Computed values

At the r2SCAN+rVV10 level, monoclinic Sc5SbTe5 [C2/m, monoclinic] shows a resistivity–mean free path product along the worst axis of 32.8 ×10⁻¹⁶ Ω m².

At the r²SCAN level, trigonal TiNbCP [P-3m1, trigonal] shows a resistivity–mean free path product along the worst axis of 29.0 ×10⁻¹⁶ Ω m².

According to r²SCAN, rhombohedral CaIr6Al12 [R-3m, rhombohedral] has a resistivity–mean free path product along the worst axis of 22.9 ×10⁻¹⁶ Ω m².

According to r2SCAN+U+rVV10, tetragonal Ag5CuBr8 [I-4, tetragonal] has a resistivity–mean free path product along the worst axis of 84.9 ×10⁻¹⁶ Ω m² and a spin polarization of the current of -15 %.